Q: What does MACE-MPA-0 (machine-learned potential) give for a neutral missing nitrogen atom in tetragonal Fe2 Mn1 N1 Zn1 [P4/mmm, tetragonal] (30-site supercell, all Δμ = 0 relative to the elemental phases)?
A: The formation energy is 1.46 eV.

Task: estimate the DFT-HSE06 result for a neutral missing rhodium atom (4-fold site) in hexagonal As3 Rh6 Sb1 Sr1 [P-6m2, hexagonal] (33-site supercell, all Δμ = 0 relative to the elemental phases) (remark: doubtful: it includes the strain energy of another functional's geometry).
Answer: formation energy 1.08 eV

Q: What does DFT (LDA) give for a neutral missing arsenic atom (site 2 of 5) in monoclinic Al3 As5 Ga3 Sb1 [Pm, monoclinic] (24-site supercell, all Δμ = 0 relative to the elemental phases) (remark: doubtful: it includes the strain energy of another functional's geometry)?
A: The formation energy is 3.26 eV.

Task: estimate the r²SCAN+D3(BJ) result for the neutral oxygen interstitial in orthorhombic S1 Se5 Zn6 [Pmm2, orthorhombic] (24-site supercell, all Δμ = 0 relative to the elemental phases).
Answer: formation energy 0.11 eV

Task: estimate the r²SCAN-L result for neutral silicon on the nickel site in orthorhombic Hf2 Ni1 Si3 [Fmmm, orthorhombic] (36-site supercell, all Δμ = 0 relative to the elemental phases) (remark: doubtful: it includes the strain energy of another functional's geometry).
Answer: formation energy 3.40 eV

Q: What does PET-OMAD-S (machine-learned potential) give for a neutral missing rhodium atom (10-fold site) in trigonal B2 Ge1 La3 Rh9 [P-3m1, trigonal] (30-site supercell, all Δμ = 0 relative to the elemental phases)?
A: The formation energy is -0.07 eV.

Task: estimate the PET-MAD-S 1.6 (machine-learned potential) result for neutral zinc on the hafnium site (next to 8 Zn) in orthorhombic Hf4 Ir1 Zn3 [Pmmm, orthorhombic] (32-site supercell, all Δμ = 0 relative to the elemental phases).
Answer: formation energy 0.48 eV

Q: What does SevenNet-l3i5 (machine-learned potential) give for neutral boron on the nickel site (12-fold site) in trigonal B1 Ni6 Si2 [P31m, trigonal] (27-site supercell, all Δμ = 0 relative to the elemental phases)?
A: The formation energy is 1.46 eV.

Q: What does vdW-DF-cx give for the neutral copper interstitial in rhombohedral O6 Ru1 Y3 [R-3, rhombohedral] (40-site supercell, all Δμ = 0 relative to the elemental phases) (remark: doubtful: it includes the strain energy of another functional's geometry)?
A: The formation energy is 2.53 eV.

Task: estimate the PET-OMat-S (machine-learned potential) result for a neutral missing nickel atom (next to 3 Mo, 2 Ni and 5 Si) in orthorhombic Mo1 Ni2 Si3 [Pmc21, orthorhombic] (24-site supercell, all Δμ = 0 relative to the elemental phases).
Answer: formation energy 1.87 eV

Q: What does PET-OMat-S (machine-learned potential) give for neutral interstitial germanium in trigonal C3 Ge1 Si3 Sn1 [P3m1, trigonal] (48-site supercell, all Δμ = 0 relative to the elemental phases) (remark: doubtful: the cells may differ in a second way, such as a distortion that only some of them made, so their differences needn't come from the stated change)?
A: The formation energy is 0.00 eV.

Q: What does r²SCAN+D3(BJ)-ATM give for neutral gold on the niobium site in tetragonal Au1 Nb1 Zr2 [P4/mmm, tetragonal] (32-site supercell, all Δμ = 0 relative to the elemental phases)?
A: The formation energy is -0.78 eV.

Task: estimate the DFT-PBEsol result for a neutral missing titanium atom (site 1 of 2) in hexagonal Fe1 Pd12 Ti3 [P-6m2, hexagonal] (48-site supercell, all Δμ = 0 relative to the elemental phases).
Answer: formation energy 4.18 eV

Task: estimate the DFT-HSE06 result for neutral sulfur on the selenium site in trigonal Ba3 S1 Se2 [P-3m1, trigonal] (24-site supercell, all Δμ = 0 relative to the elemental phases) (remark: doubtful: it includes the strain energy of another functional's geometry).
Answer: formation energy 0.06 eV

Task: estimate the MS0 result for neutral aluminum on the indium site (site 2 of 4) in monoclinic Al2 As1 In2 N3 [Pm, monoclinic] (32-site supercell, all Δμ = 0 relative to the elemental phases) (remark: doubtful: it includes the strain energy of another functional's geometry).
Answer: formation energy -2.25 eV

Task: estimate the DFT-PBEsol result for the neutral nitrogen interstitial in tetragonal Al1 Cu1 Ni1 [I4mm, tetragonal] (27-site supercell, all Δμ = 0 relative to the elemental phases).
Answer: formation energy 0.91 eV